clean Pt(111), surface Pt atom (bonded to 9 Pt, and to B of the adsorbate; 0.1 Å above the adsorbate-free surface's top heavy atom; one of 2 alike) beside the adsorbed product of the step BCl3 → BCl2* + Cl*, 0.94 nm⁻² coverage
functional: RPBE ΔSCF on r2SCAN+rVV10 geometries
remark: its lab check passed, but had no case like this; the program warned about the relaxation's electronic state; the product may have lower forms
binding energy of the Pt 4f7/2 photoemission line (zero at the Fermi level, calibrated using one measured line): 71.21 eV
Pt 4f7/2 chemical shift referenced to the substrate's own Pt 4f7/2 line: 0.15 eV